DFT results

When an atomically thin sheet of ScAlCl6 (scandium aluminum chloride) (biaxial in-plane strain ε = +1.5%) is calculated with GGA-PBEsol, the conduction band minimum below the vacuum level is 4.3 eV.
We ran PET-MAD-S 1.6 (machine-learned potential) on SrGeH6 [R-3m] (remark: without LO-TO splitting) and found that its highest Γ-point phonon frequency is 1712 cm⁻¹.